r2SCAN+rVV10 run on a single Ni adatom on monolayer WSe2 under 3% of biaxial tension finished: closest Se separation at the diffusion saddle point (lowest-barrier hop) = 2.14 Å, adatom z coordinate at the saddle point of the easiest hop, with the clean surface's topmost atom at z = 0 = 0.96 Å, q_Bader(TS), lowest-barrier hop = 0.24 e, size of the adatom's Hirshfeld spin moment at the activated state of the easiest hop = 0.00 μ_B